First-principles data

- monoclinic ZrO2 (P21/c), N on O's site next to Y on Zr's site, charge -1, spin 1/2, on the O site with 4 Zr at a mean 2.21 Å, about C1 symmetry, nucleus: N with 3 Zr at 2.17 to 2.25 Å and 1 Y at 2.46 Å, part of the defect and with the most spin: PBEsol on HSE06 geometries (remark: this charge is never the stable one) isotropic ¹⁴N hyperfine coupling a 13.7 MHz, axial ¹⁴N hyperfine coupling b (A∥ = a + 2b) 31.3 MHz, quadrupole coupling eQVzz/h of ¹⁴N 5.32 MHz, net spin on the atom (in its Voronoi cell) 0.716 electrons
- wurtzite BeO (P6_3mc), Li_Be–V_O center, charge -1, atom: O with 3 Be at 1.58 Å and 1 Li at 1.83 Å, 1.8 Å from the defect: r²SCAN (remark: leaves out electrons in basins with no nucleus) Bader charge of O (ground state) -1.69 e, change in the Bader charge of O (from the perfect crystal) 0.03 e
- indium zinc oxide (amorphous, 2 In per 1 Zn), In atom (bonded to 6 O; 3.91 Å from the defect) at two interstitial H from a split H2 (charge 0; as one H on metal and a hydroxyl; the metals nearest to either H are Zn at 1.8 Å, In at 2.0 Å, Zn at 2.5 Å, In at 2.6 Å and In at 2.6 Å): r²SCAN (remark: such values missed their lab check, which had only other elements; a learned potential made the glass) quadrupole coupling C_Q of ¹¹⁵In 218 MHz, field-gradient asymmetry η 0.57
- gas-phase dissociative ionization e⁻ + nacnac → CH3NC(CH3)CHC(CH3)NCH2⁺ + H + 2 e⁻, parent molecule: the neutral radical of the N,N'-dimethyl-2,4-pentanediiminato ligand: CCSD(T)//ωB97X-D3(BJ) (remark: not checked against measurements) thermochemical threshold energy at 0 K 9.61 eV
- substrate-free film of 7 cation layers cut parallel to (0001) from a wurtzite-type AlN crystal (P63mc), 2×2 cell, with 3 × (OH⁻ added on the positive face and H⁺ added on the negative face), doped with 1 Y for Al per 33 Å² cell, dopants in the outermost cation layer at the polarization's negative face: r2SCAN on r2SCAN+rVV10 geometries (remark: not checked against measurements; includes a lasting rearrangement of the host; sensitive to the arrangement of H) change on doping in the vacuum-level step (polarization's positive face minus polarization's negative face) 1.99 eV
- 4H-SiC, Be_Si–N_C center, 4H polytype, charge 0, spin 1/2, on the hexagonal site of C and the hexagonal site of Si, about Cs symmetry, nucleus: Be with 2 C at 1.81 to 1.82 Å and 1 N at 1.89 Å, part of the defect, 2.22 Å from the atom with the most spin: DD-PBE0 on HSE06 geometries (remark: the sign means little, as η is near 1) quadrupole coupling eQVzz/h of ⁹Be 1.28 MHz
- amorphous ZrSiO4, reaction Si-O + NH3 → Si-NH2 + H-O of one molecule with one Si-O bond, at one 1.64 Å bond picked for a low transition state, with the attacked Si bonded to 4 O, and the leaving O to 1 Si and 2 Zr at angles of 100° and 137° to the bond: r2SCAN+rVV10 (remark: barely checked against measurements; a learned potential made the glass; other bonds change too; probably about 0.2 eV too low, to judge by coupled cluster on molecules; the search is unsure in glasses with a metal; includes the molecule's move from another atom, where it may react more easily) activation barrier (from the molecule's lowest state beside the bond) 1.19 eV
- Si0.5Ge0.5(100)-(2×1), with one Cl on each dimer atom, surface Ge atom (bonded to 3 Si, and to N of the adsorbate; 2.1 Å below the adsorbate-free surface's top heavy atom) beside intact adsorbed pyridine, coverage 0.82 per nm²: r2SCAN on r2SCAN+rVV10 geometries (remark: one random arrangement of the alloy; a bond of the surface opens) Bader charge of Ge (ground state) 0.08 e, Bader charge of Ge (with the core hole, counting its charge) -0.38 e
- the reaction SiH3Cl* → SiH3* + Cl* on Ni/Si-terminated NiSi(111) precovered with 1.9 Me-amd per nm², 1.54 nm² cell, Me-amd: N,N'-dimethylacetamidinate: r2SCAN+rVV10//rev-vdW-DF2 (remark: not checked against measurements; an adsorbed state may be short-lived; the layer rearranges into a higher form than its reference, and a lower one may exist; the search may have missed a lower arrangement of the layer) reaction energy (each species adsorbed separately) -0.84 eV
- monoclinic HfO2, Sc_Hf–Si_Hf center, charge -2, spin 1/2, about C1 symmetry: HSE net spin on all the Hf atoms 0.04 electrons, net spin on all the O atoms 0.34 electrons, net spin on all the Sc atoms 0.00 electrons, net spin on all the Si atoms 0.61 electrons
- cubic Ni (Fm-3m), diffusion of the Ag_Ni-V_Ni complex, path: the lowest for long-range travel: RPBE (remark: this method missed its lab check) migration volume (positive if pressure raises the barrier) 1.9 Å³, slope of the migration barrier with tensile biaxial strain in the (111) plane (minimum over orientations) -41 meV/%, slope of the migration barrier with tensile biaxial strain in the (111) plane (maximum over orientations) -19 meV/%, slope of the migration barrier with tensile strain under uniaxial stress along [100] (minimum over orientations) -80 meV/%, slope of the migration barrier with tensile strain under uniaxial stress along [100] (maximum over orientations) 42 meV/%
- amorphous In-Ga-Zn-O (In:Ga:Zn = 3:1:2), O atom (neighbours Zn at 1.89 Å (which has 4 O), Zn at 1.91 Å (5 O), In at 2.10 Å (6 O); 3.59 Å from the defect) at an O vacancy with one H 3.3 Å away (charge -1; as H on metal; the missing O was bonded to 3 In and 1 Zn; the metals nearest to the vacant site are In at 1.7 Å, In at 2.1 Å, In at 2.5 Å, In at 2.7 Å and Zn at 3.7 Å): r²SCAN (remark: such values missed their lab check; a learned potential made the glass; it may ionize in a larger cell; metals trap two of the electrons, and in HSE06 such forms are almost never as stable as charge +1) quadrupole coupling C_Q of ¹⁷O 3.54 MHz, field-gradient asymmetry η 0.51
- an extra Sn atom in amorphous TiO2, charge +2, Fermi level at mid-gap, mean over cells' lowest sites: r2SCAN+rVV10 on r2SCAN geometries (remark: not checked against measurements; a learned potential made the glass) solution energy (against bulk Sn) -1.92 eV, solution energy (against a free Sn atom) -5.31 eV
- attack of F⁻(aq) that cleaves the Sn–O linkage in Sn(OH)3–OSi(OH)3 (a molecular model of tin silicate), 3 further explicit waters, etchant at 1 mol/L, a path on which the metal first binds the new group: ωB97M-V/SMD//B3LYP-D4 (remark: this method missed its lab check; the metal has fewer neighbors than in many solids, so may react far more easily than its film; the metal may hold too few waters; ωB97M-V's barriers on metals are below measured ones; forms with a further bridge, which can be much lower, were left out) gas-phase electronic part of the Gibbs energy barrier at 25 °C 31.0 kJ/mol, continuum solvation part of the Gibbs energy barrier at 25 °C 8.6 kJ/mol, zero-point part of the Gibbs energy barrier at 25 °C 1.9 kJ/mol, thermal enthalpy part of the Gibbs energy barrier at 25 °C -1.9 kJ/mol
- w-BeO:Zn with Zn at 25% of cation sites, stress-free, one quasi-random Be36Zn12O48 cell: r2SCAN+rVV10 (remark: not checked against measurements) static permittivity perpendicular to c (at fixed strain) 7.72, static permittivity along c (at fixed strain) 8.58, optical permittivity perpendicular to c 3.24, optical permittivity along c 3.31
- cubic OsSi (Pm-3m), suspended (110)-oriented film, 1.46 nm in thickness,, 7 atomic layers, 300 K, current along [1-10]: r²SCAN (remark: not checked against measurements) ballistic conductance per width (Fermi level shifted by -0.2 eV) 10.5 G₀/nm, ballistic conductance per width (Fermi level shifted by -0.1 eV) 9.02 G₀/nm, ballistic conductance per width (Fermi level shifted by +0.1 eV) 5.61 G₀/nm, ballistic conductance per width (Fermi level shifted by +0.2 eV) 5.36 G₀/nm
- AlCl3* → AlCl2* + Cl* on Al/Sc-terminated Al3Sc(111) with 2.5 Me-amd per nm², 2.03 nm² cell, Me-amd: N,N'-dimethylacetamidinate: harmonic transition-state theory on r2SCAN+rVV10//rev-vdW-DF2 (remark: the same calculation in rev-vdW-DF2 missed its lab check on clean surfaces' barriers; the saddle has no imaginary mode on a rigid slab; the layer rearranges into a higher form than its reference, and a lower one may exist; may be too fast, as any rise to the separated fragments isn't counted) log10 of the reaction probability per collision from the gas (300 °C, if the layer doesn't block it) 0.0
- A-type La2O3, F_O defect, on the O site with 6 La neighbours at a mean 2.73 Å, net spin 1 μB at charge 0 and 0 μB at charge -1, in a metastable form at charge -1: HSE (remark: the host itself traps this carrier about as well) transition level above valence band (0/-1) 5.04 eV, transition level below conduction band (0/-1) 0.20 eV
- Ar at the coincidence interface of Mo(110) with Al-terminated α-Al2O3(0001), most stable interstitial site, one solute atom per 0.77 nm², matched at 11:4 surface cells, rotated by 7.1°, Al2O3 strained by 2.4% and -3.9%: r²SCAN (remark: not checked against measurements; an idealized interface, with no sites tried inside the Al2O3; the cell's two interfaces act on each other across the thin layer; an atom of the other material was displaced) segregation energy from a substitutional site in bulk Mo (negative if bound) -4.92 eV
- cubic Al3InP4 (P-43m), La_Al defect, an ordered alloy: r²SCAN Bader charge of the La atom (defect charge +1) 1.72 e, Bader charge of the La atom (defect charge 0) 1.71 e
- Si dangling bond with three N back-bonds plus an added F atom near the interface between Si3N4 and the polar faces of Al0.25Ga0.75N, 5.1 Å into the amorphous Si3N4 from interface 2, the N face, (000-1), of Al0.25Ga0.75N against Si3N4: r²SCAN (remark: one site in one model; the site was built around H, so may be tight; a lower structure may be missing; not checked against measurements) binding energy (positive if bound) relative to interstitial F 4.7 Å into the amorphous Si3N4 (Fermi level at the VBM of Al0.25Ga0.75N) 3.66 eV, binding energy (positive if bound) relative to interstitial F 4.7 Å into the amorphous Si3N4 (Fermi level at mid-gap of Al0.25Ga0.75N) 3.43 eV, binding energy (positive if bound) relative to interstitial F 4.7 Å into the amorphous Si3N4 (Fermi level at the CBM of Al0.25Ga0.75N) 1.73 eV
- ferroelectric t-PbZr0.5Ti0.5O3(001) (P4mm) between (001)-oriented gold plates with no voltage across them, 16 cation planes thick, ending in (Zr,Ti)O2 below and PbO above, ordered alloy, fcc Au strained to fit the film, abrupt single-domain model: LDA on r2SCAN+rVV10 geometries (remark: not checked against measurements; sensitive to the k-mesh) difference between the polarities in the two interfaces' mean electron barrier (polarized up minus down) -0.08 eV
- cubic ZnS, V_S defect, net spin 0 μB at charge +2 and 1 μB at charge +1: DD-r2SCAN (remark: one charge is never the lowest (negative U); such barriers missed their lab check, and real ones can be far lower) Marcus capture barrier (electron capture at charge +2) 0.09 eV, classical capture barrier from the configuration-coordinate curves (hole capture at charge +1) 0.33 eV, Marcus capture barrier (hole capture at charge +1) 0.40 eV
- isolated Zr adatom at the B-type step (triangular microfacet) on Hf(0001): r2SCAN+rVV10 (remark: this method missed its lab check on barriers; the slab's magnetism may be an artefact) hopping barrier on the upper terrace 0.057 eV, hopping barrier along the step's foot 0.096 eV, barrier for descending the step by a hop, from its upper edge 1.416 eV, Ehrlich-Schwoebel barrier by a hop (descent saddle less terrace saddle) 1.366 eV, barrier for descending the step by exchange, from its upper edge 0.401 eV, Ehrlich-Schwoebel barrier by exchange (descent saddle less terrace saddle) 0.351 eV
- Mn at the Σ13(431)[-111] symmetric tilt GB in bcc Mo, substituting for Mo, 0.99 solute atoms per nm²: PBEsol + Landauer transport (remark: the same calculation in r2SCAN missed its lab check on pure metals' clean boundaries; what a magnetic solute adds depends strongly on the functional; the functionals differ on the solute's moment; may not be converged) specific resistance of one spin channel alone (spin up) 1.58 fΩ m², specific resistance of one spin channel alone (spin down) 1.54 fΩ m²
- unmodified TiN (100) surface, ordered monolayer of the thiol C6H5F9S (R-SH → RS* + ½ H2, R = 1H,1H,2H,2H-perfluorohexyl): rev-vdW-DF2 (remark: not checked against measurements; a small difference, which magnifies errors) reaction energy per added molecule (on going from 2.80 to 3.20 per nm², negative if favourable) -1.5 eV, reaction energy per added molecule (on going from 3.20 to 3.74 per nm², negative if favourable) -1.3 eV
- the reaction WCl6* + BH2* → WCl5* + BH2Cl* on W(110): rev-vdW-DF2 (remark: this method missed its lab check; only an estimate, as no saddle converged; further bonds break past the saddle) activation barrier from the separately adsorbed reactants 0.04 eV
- bare AlN(10-10), surface Al atom (bonded to 3 N, and to Ru of the adsorbate; 0.3 Å above the adsorbate-free surface's top heavy atom) beside intact adsorbed Ru(EtCp)2, coverage 0.59 per nm²: PBEsol ΔSCF on r2SCAN+rVV10 geometries (remark: its lab check passed, but had no case like this; partly dissociated, with a bond stretched by over 18%) core-level Al 2p3/2 binding-energy shift (relative to the substrate's own line) 0.22 eV
- gallium interstitial close to the amorphous HfO2/amorphous InGaZn4O7 interface, 0.1 Å into the amorphous HfO2 from interface 2, bonded to 5 O at charge +3, bonded to 5 O at charge +1: HISS (remark: one site in one model; the same calculation in HSE06 missed its lab check) effective correlation energy U (charge +2) -1.99 eV
- bare cubic TaN(100), distorted, F atom (bonded to C; F-C 1.42 Å; one of 3 alike) of intact adsorbed hexafluorobutadiene, coverage 0.65 per nm²: RPBE ΔSCF on r2SCAN+rVV10 geometries (remark: not checked against measurements; the thin slab distorts; the surface is metastable, as it has a lower form; the slab is probably too thin, so it may be 0.4 eV off; at best metastable, as a reacted form is lower) core-level F 1s binding-energy shift (relative to F bonded to C in gaseous C4F6, F-C 1.31 Å, after adding the adsorbate-free surface's work function) -5.10 eV
- gallium zinc oxide (amorphous, 2 Ga per 1 Zn), O atom (neighbours Ga at 1.81 Å (which has 4 O), Ga at 1.86 Å (4 O), Zn at 1.91 Å (4 O)), defect-free, quenched sample 7: r²SCAN (remark: not checked against measurements; a learned potential made the glass) initial-state O 1s binding-energy shift (relative to its element's mean in the defect-free film) 0.58 eV
- a shorted capacitor of tetragonal (P4mm) KNbO3 (001) between Co-ended CoAl(001) electrodes, 16 cation planes thick, ending in NbO2 below and KO above, CsCl-type CoAl strained to fit the film, abrupt single-domain model, polarized toward the top interface: RPBE on r2SCAN+rVV10 geometries (remark: not checked against measurements; carriers spilled into the film in r2SCAN+rVV10, so barriers and fields reflect a pinned band edge, not the interface) out-of-plane electric field in the film (negative if it opposes the polarization) -1.8 MV/cm